Simulation summary

formula  theory  remark  activation energy of diffusion, E<sub>a</sub>, with any defect formation energy included [eV]
diffusion of phosphorus in bulk ruthenium  RPBE  the same calculation in r2SCAN missed its lab check  3.35